Computed values

compound; case; method; remark; result
amorphous Si3N4 with 4.3 NH2 and 4.3 NH per nm²; reaction N-H* + Hf(OiPr)4 → N-Hf(OiPr)3* + iPrOH (Hf(OiPr)4 = tetraisopropoxohafnium), 2.33 nm² cell, gas at 10 Pa; transition-state theory on rev-vdW-DF2//r2SCAN+rVV10; "this method missed its lab check on sticking probabilities; its edge-sharing tetrahedra may be unusually reactive; one patch of a glass that a learned potential made; the slab has a lower form"; "log10 of the net rate per site in s⁻¹ at 150 °C, for this reaction in the absence of competing ones 3.9; log10 of the net rate per site in s⁻¹ at 250 °C, for this reaction in the absence of competing ones 2.5; log10 of the net rate per site in s⁻¹ at 350 °C, for this reaction in the absence of competing ones 1.1; log10 of the net rate per site in s⁻¹ at 450 °C, for this reaction in the absence of competing ones 0.1"
non-crystalline SiO2 with 4.1 surface OH groups per square nanometer; "reaction O-H* + Ru(tmm)(CO)3 → O-Ru(CO)3(tmm·H)* (Ru(tmm)(CO)3 = tricarbonyl(trimethylenemethane)ruthenium) at a full inhibitor layer of butylphosphonic acid (bound by BuPO3H2 + OH* → PC4H10O3* + H2O; 3.4 per nm²), 10 Pa gas pressure, 1.45 nm² cell"; transition-state theory on optB88-vdW//r2SCAN+rVV10; "not checked against measurements; a structure isn't fully relaxed; from a constrained structure, not a true saddle; one patch of a glass that a learned potential made; the final products' energy is unknown; the slab has a lower form; with estimated vibrations"; "log10 of the net rate per site in s⁻¹ at 150 °C, for this reaction in the absence of competing ones -33.4; log10 of the net rate per site in s⁻¹ at 250 °C, for this reaction in the absence of competing ones -27.3; log10 of the net rate per site in s⁻¹ at 350 °C, for this reaction in the absence of competing ones -23.2"
Ru (0001), bare; "reaction Hf(NO3)4 → Hf(NO3)4* (between the inhibitors) at a full inhibitor layer of acetylacetone (enol) (bound by Hacac → C5H7O2* + ½ H2; 2.5 per nm²), 10 Pa gas pressure, 1.57 nm² cell"; transition-state theory on optB88-vdW//r2SCAN+rVV10; "not checked against measurements; from a constrained structure, not a true saddle; other bonds change too; the adsorbed precursor is ionized, so this holds only at about one per cell; the inhibitors move aside, over an unknown barrier; the top may be a constrained point on the way into the layer; with estimated vibrations"; "log10 of the net rate per site in s⁻¹ at 150 °C, for this reaction in the absence of competing ones 1.1; log10 of the net rate per site in s⁻¹ at 250 °C, for this reaction in the absence of competing ones 0.6; log10 of the net rate per site in s⁻¹ at 350 °C, for this reaction in the absence of competing ones 0.2"